First-principles data

r2SCAN+rVV10//rev-vdW-DF2 gives CHCHCCH adsorbed on Si-terminated hexagonal MoSi2(10-11) (remark: the same calculation in rev-vdW-DF2 missed its lab check) an E_form using CH4 gas and H2 gas as references of 4.24 eV.

r2SCAN+rVV10//rev-vdW-DF2 gives CH3NHC/Ni(111) (remark: the same calculation in rev-vdW-DF2 missed its lab check) a formation energy w.r.t. CH4(g) + NH3(g) + H2(g) of 2.02 eV.

LAK on r2SCAN geometries predicts that a Ga atom (bonded to 5 O; 3.97 Å from the defect) at an O vacancy holding one H (charge +1; as H on metal; the missing O was bonded to 1 In and 3 Zn; nearest metals Zn at 1.8 Å, In at 2.1 Å, Zn at 2.4 Å, Zn at 2.4 Å and In at 3.6 Å) in amorphous multicomponent oxide with In, Ga and Zn cations in a mole ratio of 5:1:6 (remark: such values missed their lab check; a learned potential made the glass) has a C_Q(⁷¹Ga) of -23.4 MHz.

scalar-relativistic r2SCAN gives an isolated pair of neutral Ne and Au atoms (lowest electronic state found, the interaction energy over the bare nuclei's repulsion) (remark: not checked against measurements) a screening function φ(0.25 Å) of 0.167, a screening function φ(0.3 Å) of 0.128, a screening function φ(0.35 Å) of 0.100, a screening function φ(0.4 Å) of 0.0802, a screening function φ(0.45 Å) of 0.0647 and a screening function φ(0.5 Å) of 0.0524.

RPBE//r2SCAN+rVV10 predicts that the ligand transfer F* + AlCl(CH3)2 → Cl* + AlF(CH3)2, which hands Cl to a top Al atom (originally bonded to 3 O and 3 F; already with 2 Cl in place of as many F) on fluorinated α-Al2O3(0001), with 15.3 F per nm² (1.37 nm² cell) (remark: not checked against measurements; a surface atom is also pulled from its site) has an E(adsorbed products) − E(separated reactants) of -0.52 eV.

r2SCAN+rVV10 predicts that chromium acetylacetonate, Cr(acac)3, on clean Cu(111) (coverage 0.67 per nm², intact) (remark: this method missed its lab check; partly dissociated, with a bond stretched by over 18%) has a binding energy to the surface (negative if bound) of -1.22 eV.

r2SCAN-D4//ωB97X-D3(BJ) predicts that gaseous NH (name: imidogen) (remark: not checked against measurements) has a vertical ionization potential of 13.68 eV, an electron affinity at the fixed neutral geometry of 0.30 eV, an adiabatic electron affinity of 0.30 eV and a vertical detachment energy of the anion of 0.30 eV.

r2SCAN ΔSCF on HSE06 geometries gives a Si atom (bonded to 3 Si at 2.28 to 2.33 Å and 1 Ge at 2.40 Å; 2.3 Å into the Si0.5Ge0.5 from the interface) in a stack of SiO2 film on a relaxed Si0.5Ge0.5(001) substrate (remark: atoms' shifts narrowly missed their lab check; one small model of the interface; the alloy is an ordered stand-in; the frozen core made Si's shifts 12% too large in test molecules) a ΔBE(Si 2p) vs. the Si0.5Ge0.5 interior mean of -0.62 eV.